[SevenNet-l3i5 (machine-learned potential)] Fe₃Al₄ (No. 139): formation energy per atom = -0.31 eV atom⁻¹
[GGA-PBEsol] MgSc₂Ir (No. 123): formation energy per atom = -0.55 eV atom⁻¹
[r²SCAN] In₃GaN₃Sb (No. 38): formation energy per atom = 0.09 eV atom⁻¹
[r²SCAN] CuIn₄GaO₈ (No. 216): formation energy per atom = -1.62 eV atom⁻¹
[DFT-LDA] TaMnIrRh (No. 119) (remark: doubtful: it includes the strain energy of another functional's geometry): formation energy per atom = -0.37 eV atom⁻¹
[AM05] Ru₃GaC (No. 221): formation energy per atom = 0.04 eV atom⁻¹
[PET-OMAD-S (machine-learned potential)] LiVSe₂ (No. 160): formation energy per atom = -0.96 eV atom⁻¹
[r²SCAN] WMoIr2Ni4 (Amm2): formation energy per atom = -0.13 eV atom⁻¹
[r²SCAN] Mg₂Co₂Pb (No. 127) (remark: doubtful): formation energy per atom = 0.21 eV atom⁻¹
[SCAN+rVV10] half-Heusler MgPtSn: formation energy per atom = -0.87 eV atom⁻¹
[GAM] Zr₃S₂Te₂Se₂ (No. 1), P1 configuration, 40% heteroatomic pairs (remark: doubtful: it includes the strain energy of another functional's geometry): formation energy per atom = -0.80 eV atom⁻¹
[RPA@r2SCAN] YSeCl (No. 59): formation energy per atom = -2.35 eV atom⁻¹
[HSE] SrPtGe (No. 198) (remark: doubtful: it includes the strain energy of another functional's geometry): formation energy per atom = -0.98 eV atom⁻¹
[GGA-PBEsol] LiLuPtGe (No. 216): formation energy per atom = -0.85 eV atom⁻¹
[HSE] K₂MgCl₂Br₂ (No. 139) (remark: doubtful: it includes the strain energy of another functional's geometry): formation energy per atom = -1.95 eV atom⁻¹
[r²SCAN] BaSrZrTaO₆ (No. 129): formation energy per atom = -3.36 eV atom⁻¹
[GGA-PBEsol] Au₇Ni₂In₂ (No. 71): formation energy per atom = -0.06 eV atom⁻¹
[MACE-MPA-0 (machine-learned potential)] Na₂ThP₂ (No. 164): formation energy per atom = -0.82 eV atom⁻¹
[GGA-PBEsol] CrNi₈ (No. 139): formation energy per atom = -0.01 eV atom⁻¹
[r2SCAN+rVV10] TiSnS₄ (No. 10): formation energy per atom = -1.03 eV atom⁻¹
[MACE-MPA-0 (machine-learned potential)] NpN (Fm-3m): formation energy per atom = -1.19 eV atom⁻¹ [measured: formation enthalpy -305 kJ/mol (298.15 K, assessed value, from vaporisation data near 2000 K, vapour pressure measurements)]
[LAK] MgScPt₄Si₂ (No. 38) (remark: doubtful: it includes the strain energy of another functional's geometry): formation energy per atom = -0.97 eV atom⁻¹
[DFT-LDA] rubidium hexafluoroiridate(V) (No. 166) (remark: doubtful: it includes the strain energy of another functional's geometry): formation energy per atom = -2.07 eV atom⁻¹
[AM05] RuAl2 (Cmcm): formation energy per atom = -0.60 eV atom⁻¹